{"compound": "Al₉Ga₂InN₁₂", "space_group": "P31m", "method": "PET-MAD-S 1.6 (machine-learned potential)", "formation energy referenced to the P3m1 phases of GaAl₃N₄ and InAl₃N₄ [meV/atom]": -5.169}